Within r2SCAN meta-GGA, scandium ruthenium germanide (Sc₂RuGe₂) (P4/mbm) is found to have an electrons per atom (filled shells, Ge 4p) of 3.1 and a band centre from the Fermi level (filled shells, Ge 4p) of -3.20 eV.
Within r2SCAN+rVV10, zinc trifluoromethanesulfonate (ZnC₂S₂O₆F₆) (R3̄) is found to have an electrons per atom (filled shells, Zn 3d) of 10, a band centre from the valence band top (filled shells, Zn 3d) of -3.55 eV, an electrons per atom (filled shells, C 2p) of 1.4, a band centre from the valence band top (filled shells, C 2p) of -7.57 eV, an electrons per atom (filled shells, S 3p) of 1.4 and a band centre from the valence band top (filled shells, S 3p) of -5.91 eV.
Within r2SCAN+U, magnesium indium vanadium oxide (MgIn₂VO₆) (P1) is found to have an electrons per atom (filled shells, In 5s) of 0.5, a band centre from the valence band top (filled shells, In 5s) of -5.98 eV, an electrons per atom (filled shells, In 5p) of 0.7, a band centre from the valence band top (filled shells, In 5p) of -4.40 eV, an electrons per atom (filled shells, V 3d) of 2.9 and a band centre from the valence band top (filled shells, V 3d) of -3.43 eV.
Within r2SCAN meta-GGA, ScRhAl₂ intermetallic (Pnma) is found to have an electrons per atom (filled shells, Sc 3d) of 1.8, a band centre from the Fermi level (filled shells, Sc 3d) of -2.11 eV, an electrons per atom (filled shells, Rh 4d) of 8.5, a band centre from the Fermi level (filled shells, Rh 4d) of -3.16 eV, an electrons per atom (filled shells, Al 3p) of 2.3 and a band centre from the Fermi level (filled shells, Al 3p) of -3.22 eV.